Simulation summary

diamond cubic Si, complex of a B substitutional and a Sn substitutional, charge -1, C3v symmetry, local vibrational mode: the highest of 2, 2-fold degenerate by RPBE at r²SCAN's lattice => harmonic wavenumber (64-site cell, one k-point) 658 cm-1
Q³ α-cristobalite SiO₂(101) surface (4.9 SiOH nm⁻²), gain peak (mostly the O-H stretch of weakly hydrogen-bonded OH bonded to Si; the 3rd highest in wavenumber of 4 such) in the infrared difference spectrum (after less before, reacting groups only, field normal to the surface, 20 cm-1 line width) of the step O-H* + MoOCl4 → O-MoOCl3* + HCl, computational cell 1.6 nm² in area by r²SCAN+rVV10 (remark: such values missed their lab check in r2SCAN+rVV10; the product may have lower forms) => harmonic wavenumber 3729 cm-1